DFT results

| compound | space group | system | theory | result |
|---|---|---|---|---|
| BiVO4 | Pbcn | (010) surface, 11.9 Å film | DFT (LDA) | computed lowest direct band-gap energy E_dir 2.615 eV |
| Sc3 Te4 | No. 12 | (001) surface, 12.6 Å film | DFT-r2SCAN | average DOS within approximately ±0.2 eV of the Fermi level 0.523 states/eV per atom |
| Ra2LaMoO6 | I4/mmm | N substituting for O, 1 in 18 | DFT-r2SCAN | average DOS within approximately ±0.4 eV of the Fermi level 0.330 states/eV per atom |
| MgY4Ga3 | P4/mmm | neutral Y-on-Ga antisite (site 1 of 3), 32-atom cell, from the pure elements | DFT-PBEsol | E_f 2.54 eV |
| O4 V1 Zr1 | No. 12 | - | TM | highest spin moment of any atom 0.952 Bohr magnetons |
| CoPd5 | R32 | Ir substituting for Co, 1 in 4 | DFT-HSE06 | average DOS within approximately ±0.4 eV of the Fermi level 0.575 states/eV per atom; spin polarization near EF -52.03 %; cell spin magnetic moment 15 Bohr magnetons; highest spin moment of any atom 2.636 Bohr magnetons |
| Sn1 Ta3 | No. 123 | - | DFT-r2SCAN | unit-cell parameter a 4.443 Å; lattice parameter c 3.756 Å |
| Mo1 O6 Sr3 | No. 148 | Sc_Sr defect, 1 in 12 | r²SCAN+D3(BJ)-ATM | cell spin magnetic moment 1 Bohr magnetons; highest spin moment of any atom 0.533 Bohr magnetons |
| Pt2Ge | P31m | Sb substituting for Pt (10-fold site), 1 in 18 | r²SCAN+SOC | average DOS within approximately ±0.4 eV of the Fermi level 0.323 states/eV per atom |
| Au1 Ga2 Mg2 | No. 12 | Hg_Au defect, 1 in 6 | DFT-PBEsol | average DOS within approximately ±0.4 eV of the Fermi level 0.304 states/eV per atom |
| I2 Mg2 Se1 | No. 164 | 2D sheet, 2 layers | r²SCAN+D3(BJ) | computed lowest direct band-gap energy E_dir 3.726 eV |
| Al3 Ni7 | No. 12 | (010) surface, 7.3 Å film | DFT-HSE06 | average DOS within approximately ±0.2 eV of the Fermi level 0.356 states/eV per atom |